According to GGA-PBEsol, LaMn2O6 in P-31m has an elastic constant C13 of 104.5 GPa, an elastic constant C33 of 196.2 GPa, an elastic constant C44 of 46.77 GPa, a largest spin moment on one atom of 2.056 μB, a Poisson's ratio (Hill average) of 0.355 and a longitudinal speed of sound in a polycrystal of 6.449 km/s. According to SCAN+rVV10, Ru3Zn in P-6m2 has a density of states within about 0.2 eV of the Fermi level of 0.512 states/eV per atom and a mean Fermi velocity of 5.424 10⁵ m/s. At the LAK level, CaBe5As4 in P-3m1 shows a hole mass (harmonic mean over directions) of 0.311 m_e. According to optB88-vdW, Al2B3As3Sb2 in Imm2 has a calculated band gap of 0.0 eV. According to PET-OMat-S (machine-learned potential), Pd5PtCu2 in I4/mmm has a bulk modulus of 175 GPa. At the r²SCAN level, SrPb2SnTe4 in P2/m shows a volume of 35 Å³/atom. According to HISS, Pt2SeS in Fmmm has a calculated band gap of 2.0 eV. At the PET-OMat-S (machine-learned potential) level, MgCd3SSe3 in R3m shows a formation energy of -0.8 eV/atom.